Simulation summary

the study of doping limits (r2SCAN+rVV10, against HSE06's band edges) predicts that CaGeSe2 (space group R-3m) has a VBM-referenced Fermi energy at the hole-doping limit of 0.12 eV and an EC − EF at the n-type doping limit of 1.358 eV. the study of doping limits (r2SCAN+rVV10, against HSE06's band edges) predicts that InNbO3 (space group R-3) has a VBM-referenced Fermi energy at the hole-doping limit of -0.36 eV. the study of doping limits (r2SCAN, against HSE06's band edges) gives CaV2O6 (calcium metavanadate) (space group C2/m) a VBM-referenced Fermi energy at the hole-doping limit of 1.95 eV, an EC − EF at the n-type doping limit of 0.71 eV and a min(n-type doping limit below CBM, p-type doping limit above VBM) of 0.71 eV. the study of doping limits (r2SCAN+rVV10, against HSE06's band edges) predicts that In2SiTe (space group I-42d) has a VBM-referenced Fermi energy at the hole-doping limit of 0.39 eV and an EC − EF at the n-type doping limit of -0.095 eV. the study of doping limits (r2SCAN, against HSE06's band edges) predicts that CaTe (calcium monotelluride) (space group F-43m) has a VBM-referenced Fermi energy at the hole-doping limit of 0.92 eV. the study of doping limits (r2SCAN+rVV10, against HSE06's band edges) gives YSb3Te6 (space group R-3m) a VBM-referenced Fermi energy at the hole-doping limit of 0.06 eV and an EC − EF at the n-type doping limit of 0.31 eV. the study of doping limits (r2SCAN, against HSE06's band edges) predicts that Cu2GeTeS2 (space group Cc) has a VBM-referenced Fermi energy at the hole-doping limit of -0.48 eV and an EC − EF at the n-type doping limit of 0.43 eV. the study of doping limits (r2SCAN, against HSE06's band edges) gives SrBiSbO6 (space group P312) a VBM-referenced Fermi energy at the hole-doping limit of 1.67 eV and an EC − EF at the n-type doping limit of -0.85 eV.